formula & symmetry & system & theory & result & observed \\
\hline
orthorhombic TaMoRhCu5 & Amm2, No. 38 & 1/1 superlattice & HSE03 & calculated band gap Eg 0.00 eV & - \\
orthorhombic AgAu & Pmma, No. 51 & 3/3 superlattice & DFT-PBEsol & volume per atom 16.8 Å³ per atom & - \\
orthorhombic Zr2Ti2IrCu & Pmm2, No. 25 & 2/2 superlattice & MACE-MPA-0 (machine-learned potential) & ΔHf -0.34 eV atom⁻¹ & - \\
hexagonal Fe3Ir & P63/mmc, No. 194 & - & DFT-r2SCAN & volume per atom 11.0 Å³ per atom & - \\
orthorhombic Ti4MnCr & Cmmm, No. 65 & 1/1 superlattice & TPSS & DOS near EF (about ±0.4 eV) 1.505 states/eV per atom & - \\
TiPtSi2 & Cmcm & - & DFT-PBEsol & volume per atom 15.2 Å³ per atom & - \\
ZrTl6 & Fm-3m & - & DFT-PBEsol & volume per atom 27.2 Å³ per atom & - \\
Ir2NiPtCu6 & Pm & - & PET-OMat-S (machine-learned potential) & Debye characteristic temperature from elastic data 342.4 K & - \\
Si & P43212 & - & DFT (LDA) & calculated band gap Eg 1.03 eV & Si (α): band gap = 1.1 eV \\
hexagonal BaSrNi2S6 & P-6m2, No. 187 & 1/1 superlattice & MACE-MPA-0 (machine-learned potential) & ΔHf -0.89 eV atom⁻¹ & - \\
tetragonal Cu2AuGaSe4 & I-42m, No. 121 & - & DFT-PBEsol & ΔHf -0.22 eV atom⁻¹ & - \\
cubic Ni6MnBi & Fm-3m, No. 225 & 1/1 superlattice & DFT (LDA) & ΔHf 0.12 eV atom⁻¹ & - \\